{"formula": "Ba2ErPO6", "sg": "Fm-3m", "case": "+1.6% uniaxial strain along [110]", "xc": "BLYP+U", "largest spin moment on one atom [μB]": 2.941}
{"formula": "La6IrO12", "sg": "R-3", "xc": "r²SCANh", "largest spin moment on one atom [μB]": 1.460}
{"formula": "monoclinic Mo₂CrNa₃O₆", "sg": "C2/m", "xc": "OFR2", "remark": "not the ground state", "largest spin moment on one atom [μB]": 2.574}
{"formula": "LiRuF6", "sg": "P312", "case": "+1% biaxial strain in the (11-20) plane", "xc": "DFT (PBEsol)", "largest spin moment on one atom [μB]": 1.717, "energy relative to the unstrained cell [meV/atom]": 0.436, "mean in-plane stress, positive in tension [GPa]": 0.561}
{"formula": "NiNb2O6", "sg": "C2/m", "xc": "HSE06 hybrid DFT", "largest spin moment on one atom [μB]": 1.766}
{"formula": "hexagonal NiCN₂ (nickel carbodiimide)", "sg": "P6̄m2", "xc": "LDA+U", "largest spin moment on one atom [μB]": 1.552}
{"formula": "CuNiGe3O8", "sg": "Cm", "xc": "DFT (PBEsol)", "largest spin moment on one atom [μB]": 1.567}
{"formula": "tetragonal ULi₃O₄", "sg": "I4/mmm", "xc": "r2SCAN meta-GGA", "largest spin moment on one atom [μB]": 0.823}